DFT results

Compound & Space group & Case & Functional & Remark & Result \\
\hline
hydroxylated monoclinic ZrO2(-111), with 4.5 bridging OH per nm² & - & reaction O-[C3H9Si]* + Hf(NMe2)4 → O-Hf(NMe2)3* + [C3H9Si]NMe2 (Hf(NMe2)4 = tetrakis(dimethylamido)hafnium) at a full inhibitor layer of (dimethylamino)trimethylsilane (bound by SiMe3(NMe2) + H* → SiC3H9* + C2H7N; 3.0 per nm²), less one molecule per cell,, 1.33 nm² cell & rev-vdW-DF2//r2SCAN+rVV10 & not checked against measurements & ΔE_rxn (separated reactants → adsorbed products) 0.34 eV \\
polar orthorhombic (Pca21) HfO2 with Ti on 6.25% of the cation sites & - & clamped to the polar phase's (001) plane at -2% biaxial strain, in its own lowest orientation, one quasi-random Hf30Ti2O64 cell & r²SCAN & not checked against measurements & short lattice constant of the pseudocubic cell 4.911 Å; intermediate-length cell edge in the pseudocubic setting 5.137 Å; longest cell edge in the pseudocubic setting 5.258 Å \\
GaN(1-100) with an overlayer of Si3N4 & - & N atom (bonded to 1 H at 1.01 Å and 2 Si at 1.69 Å; 1.5 Å into the amorphous Si3N4 from the interface) in a stack & HSE06 ΔSCF & atoms' shifts narrowly missed their lab check; one small model of the interface; includes this model's interface dipole & N 1s core-electron binding energy shift (ΔCEBE), with the GaN interior average set to zero -0.22 eV \\
tetragonal P42/nmc phase of HfO2 with Al (6.25% of cation sites) and Si (3.12% of cation sites), charge-balanced by vacancies on 1.56% of the O sublattice & - & fully relaxed Hf29Al2SiO63 supercell, one special quasi-random structure & r2SCAN+rVV10 & the tetragonal cell is distorted, and is tetragonal only on average & V per cation 32.78 Å3 \\
thermal ALD of MoSi2 on Si-terminated tetragonal MoSi2(112) from Mo((CH3)3CN)2(N(CH3)2)2, then SiHCl3, then H2 & - & doses: 10 Pa for 2 s then 100 Pa for 10 s then 100 Pa for 10 s, with 5 s purges & a mean-field microkinetic model on r2SCAN+rVV10//rev-vdW-DF2 (worse than guessing on published processes) & this model missed its lab check; growth from the precursor alone may be false; the model has no sink for the precursor's carbon, so any that stays limits growth; some by-products' volatility is assumed; saturation is unsure, as dense layers rebuild the surface; no growth of MoSi2, with solid Si3N4 favoured; that may be false, as this functional puts deposition too far uphill & net Mo growth per cycle at 100 °C 0.00 atoms/nm²; net Si growth per cycle at 100 °C 0.00 atoms/nm² \\
pristine GaAs (110) facet & - & C atom (bonded to 2 O and C) of intact adsorbed acetic acid, θ = 0.74 nm⁻² & HSE06 ΔSCF on r2SCAN+rVV10 geometries & its lab check passed, but had no case like this; less sure, as electrons probably drifted into a level that the hole pulls down & C 1s BE (vs. E_vac of the adsorbate-free surface, one-point calibration to experiment) 294.04 eV \\
3-hexyne adsorbed on amorphous SiO2 with 2.1 OSiMe3 and 2.1 OH per nm² & - & adsorbed as the whole molecule, 0.69 per square nanometre & r2SCAN+rVV10 & distant slab atoms move, so it may depend on the cell's size; one small patch, and a learned potential made the glass; the surface is metastable, as it has a lower form; at best metastable, as a reacted form is lower in r2SCAN+rVV10 & surface distortion energy 0.11 eV; E(adsorbate in adsorbed geometry) − E(relaxed free adsorbate) 0.01 eV; adsorbate-surface interaction energy relative to the deformed fragments -0.79 eV; dispersion component of the adsorption energy from the nonlocal correlation functional -0.58 eV \\
gas-phase dissociative ionization e⁻ + EtPO3H2 → CH2P(O)(OH)2 + CH3⁺ + 2 e⁻ & - & parent molecule: ethylphosphonic acid & ωB97M-V//ωB97X-D3(BJ) & not checked against measurements & thermodynamic threshold (T = 0 K) 13.62 eV \\
Cp adsorbed on Si-terminated NiSi2(111) & - & - & rev-vdW-DF2 & - & nearest-neighbour C_ads–Si_surf distance 1.98 Å; longest C–C bond in the adsorbed species 1.48 Å \\
wurtzite GaN with Mg on 25% of the cation sites and Nb on 12.5% of the cation sites & - & stress-free, one quasi-random Ga30Mg12Nb6N48 cell & r2SCAN+rVV10 & - & mean BEC of Ga perpendicular to c 2.75 e; average Born effective charge of Ga, ∥ c 2.80 e; mean BEC of Nb perpendicular to c 3.98 e; average Born effective charge of Nb, ∥ c 4.53 e; mean BEC of Mg perpendicular to c 1.86 e; average Born effective charge of Mg, ∥ c 2.09 e \\
conversion of surface-bound cyclo[C(CHC)CHCHCHCHCH] to cyclo[C(CC)CHCHCHCHCH] by O adatoms, with OH* as co-product, on Mo(111) & - & - & r2SCAN+rVV10//rev-vdW-DF2 & the same calculation in rev-vdW-DF2 missed its lab check & ETS − EIS, with the reactants adsorbed separately as the initial state 1.51 eV \\
substitutional Al on the Hf site with a paired O vacancy at the 180° domain boundary on the (100) plane in polar Pca2₁ HfO2 & - & with the tetragonal pattern reversed and the polar layers in register, charge +1, defect at (0, 0, 0) and (-0.25, -0.25, -0.25) of the non-polar parent's cell, 3-fold O site, one defect per 51 Å² of wall & HSE06 on r2SCAN+rVV10 geometries & not checked against measurements; the defect partly reverses its neighbours; uncorrected for its images' field, which can attract the wall; the defect changes its form as the wall passes & magnitude of the energy change of the defect from one domain to the other 0.036 eV \\
pristine Ru(0001) & - & reaction Ta(NMe2)5 → Ta(NMe2)4* + NMe2* (Ta(NMe2)5 = pentakis(dimethylamido)tantalum) at a full inhibitor layer of acetic acid (bound by AcOH → C2H3O2* + ½ H2; 7.6 per nm²), 1.57 nm² slab cell, gas phase at 10 Pa & transition-state theory on optB88-vdW//r2SCAN+rVV10 & not checked against measurements; a surface atom is drawn up, over an unknown barrier; from a constrained structure, not a true saddle; its electronic state is in doubt; the top may be a constrained point on the way into the layer; with estimated vibrations & base-10 logarithm of the unimolecular rate constant from the adsorbed state in s⁻¹ at 250 °C -43.2 \\
second transition state in the aqueous cleavage of the Si-O bond of Si(OH)3-OH by OH⁻ & - & 3 further explicit waters, etchant at 1 mol/L, associative path; at this point: Si-O breaks & ωB97M-V/SMD//B3LYP-D4 & - & Wiberg bond index of the Si–O bond to the leaving group 0.21; IAO charge on the central Si atom 1.89 e; IAO charge on the leaving O -0.90 e \\
alpha-Al2O3 & R-3c & interstitial Cu, charge +1, no free-carrier scattering, averaged over directions & HSE06 (partly with r2SCAN force constants) + T-matrix and Boltzmann transport & the same calculation in r2SCAN missed its lab check on dopants that give free carriers; the defect's scattering is probably a little low & lattice heat conductivity for 1 × 10¹⁷ defects per cubic centimetre at 300 K 37.3 W/m-K; lattice thermal conductivity at 300 K for a defect concentration of 1 × 10¹⁸ cm⁻³ 37.1 W/m-K; phonon thermal conductivity at 300 K and a defect density of 1 × 10¹⁹ cm⁻³ 35.8 W/m-K; lattice contribution to the thermal conductivity at 300 K with 1 × 10²⁰ defects per cm³ 28.4 W/m-K; kL (300 K, defect conc. 1e21 cm⁻³) 13.7 W/m-K \\
Si & - & Ag_Si-H_i complex, charge -1, spin 1/2, about Cs symmetry, nucleus: Si with 4 Si at 2.36 to 2.37 Å, 2.36 Å from the atom with the most spin, mean of 2 alike & DD-PBE0 on HSE06 geometries & not fully relaxed & spin density integrated over the atom's Voronoi cell 0.040 electrons \\